Within r2SCAN+rVV10, C10H11N3OS in P-1 is found to have a density of states effective mass for electrons of 10 m₀, a NC (300 K) of 8.3e+20 cm⁻³, an energy separation to the next conduction band of 0.39 eV, a hole mass of 19 m₀, a m*_DOS,h of 16 m₀ and a valence band effective density of states Nv at 300 K of 1.6e+21 cm⁻³. Within r2SCAN, Pd4PtW in P2/m, no. 10 is found to have an average imaginary part of the interband relative permittivity (800–2500 nm) of 65. Within r2SCAN, AlGa2Y6 in Immm, no. 71 is found to have a Bader volume averaged over Y sites of 22.6 Å^3, a Bader volume averaged over Ga sites of 32.3 Å^3 and a Bader volume averaged over Al sites of 44.9 Å^3. Within r2SCAN+rVV10, Cr2Li3PaTe6 in C2/m, no. 12 is found to have a calculated SOC-corrected band gap of 0.00 eV.